DFT results

At the GGA-PBEsol level, SrMg3SnN4 (Cm, #8) shows a modulus of rigidity (Hill average) of 49.11 GPa, a polycrystalline Young's modulus (Hill) of 127.0 GPa, a Poisson's ratio (Voigt–Reuss–Hill average) of 0.293, a speed of sound (longitudinal, polycrystalline) of 6.173 km/s and a polycrystalline shear wave velocity of 3.342 km/s.
According to HSE06+D3(BJ), CH8N4O4S (P-1, #2) has a computed minimum direct band gap of 7.081 eV.